Calculations on As2Se3 (R-3m) (+2.4% biaxial strain in the (0001) plane) with HSE06+D3 yield a lattice constant a of 3.832 Å, a lattice constant c of 27.53 Å, a density of 5.502 g/cm³, a mean distance to the nearest neighbour of 2.658 Å, a shortest distance from Se to its first shell of neighbours of 2.623 Å and a longest distance from Se to its first shell of neighbours of 2.797 Å. Measurements on unstrained As2Se3 (amorphous, glass) find a density of 4.64 g/cm³. With hybrid DFT (HSE06), we obtain for Ag$_3$PdNi (P2/m) (at 16 GPa) a density of states within about 0.2 eV of the Fermi level of 0.251 states/eV per atom. With DFT (r2SCAN), we obtain for BaSrPd$_2$Ga$_2$ (P$\bar{3}$m1) a density of states within about 0.2 eV of the Fermi level of 0.641 states/eV per atom, a Drude plasma energy (mean over directions) of 4.430 eV, a Drude plasma energy (in the basal plane) of 5.078 eV, a resistivity times mean free path, ρλ (mean over directions) of 15.67 10⁻¹⁶ Ω m², a resistivity times mean free path, ρλ (in the basal plane) of 12.57 10⁻¹⁶ Ω m² and a resistivity times mean free path, ρλ (along c) of 30.89 10⁻¹⁶ Ω m². Calculations on TiWAl (I4mm) with DFT (PBEsol) yield a bulk modulus of 169 GPa. With DFT (PBEsol), we obtain for Heusler Co$_2$MnGa (Fm$\bar{3}$m) (+0.8% uniaxial strain along [110]) a density of states within about 0.2 eV of the Fermi level of 0.563 states/eV per atom, a mean Fermi velocity of 1.891 10⁵ m/s, a spin polarisation near the Fermi level of 74.72 %, a largest spin moment on one atom of 2.646 μB, an energy relative to the unstrained cell of 0.531 meV/atom and a uniaxial stress, positive in tension of 1.956 GPa. Experiment gives unstrained Co2MnGa (L21, Fm-3m) an ordered moment of 3 μB (for Mn). With DFT (r2SCAN), we obtain for LiAuH$_2$ (R$\bar{3}$m) (+3% uniaxial strain along [0001]) a calculated smallest direct gap of 0.869 eV. With PET-OMAD-S (machine-learned potential), we obtain for LaSb$_2$B$_2$N (I4/mmm) a formation energy of -0.09 eV/atom. With r²SCAN+D3(BJ)-ATM, we obtain for MgHg2Zn3Te6 (P3m1) a volume of 31.2 Å³/atom. With DFT (PBEsol), we obtain for Hf2SnBiSb2 (Cm) a volume of 23.9 Å³/atom. Calculations on rocksalt TlI with DFT (PBEsol) (remark: without LO-TO splitting) yield a highest zone-center phonon frequency of 54 cm-1. Experimentally, TlI (CsCl type, Pm-3m) has a zone-centre TO phonon of 52 cm⁻¹. Calculations on Ti4Ru (I4/m) with AM05 (remark: doubtful: it includes the strain energy of another functional's geometry) yield a formation energy of -0.30 eV/atom. Calculations on RbGaTe2 (I4/mcm) with BEEF-vdW yield a lowest optical phonon at the zone centre (negative if imaginary) of 40.81 cm⁻¹. Calculations on ScTlSe$_2$ (P6$_3$/mmc) with MN15-L yield a calculated smallest direct gap of 1.912 eV. With M06, we obtain for gamma-Si$_3$N$_4$ (Fd$\bar{3}$m) (+2.4% uniaxial strain along [001]) a calculated smallest direct gap of 5.528 eV. In the lab, unstrained Si3N4 (γ, spinel, Fd-3m) shows a band gap of 5.05 eV (direct). Calculations on NbTi$_5$C$_6$ (P$\bar{3}$m1) with hybrid DFT (HSE06) yield a lowest optical phonon at the zone centre (negative if imaginary) of 111.8 cm⁻¹. Calculations on anatase TiO2 (I41/amd) (+0.5% uniaxial strain along [110]) with PET-MAD-S 1.6 (machine-learned potential) yield an energy relative to the unstrained cell of 0.146 meV/atom and a uniaxial stress, positive in tension of 0.826 GPa.